Formula	Space group	System	Method	Remark	Energy relative to the R-3m order with 40% unlike pairs [meV/atom]
SrBi2S4	R3m, rhombohedral	R3m configuration, 10% heteroatomic pairs	DFT (LDA)	doubtful: it includes the strain energy of another functional's geometry	86.67
Ca4As2ClI	R3m, rhombohedral	R3m configuration, 20% heteroatomic pairs	DFT-PBEsol	-	165.6
Ca4As2HBr	R3m	R3m order with 30% unlike pairs	DFT (LDA)	doubtful: it includes the strain energy of another functional's geometry	109.8
SnIn2Se4	R-3m, rhombohedral	R-3m configuration, 20% heteroatomic pairs	PET-MAD-S 1.6 (machine-learned potential)	doubtful: it includes the strain energy of another functional's geometry	17.95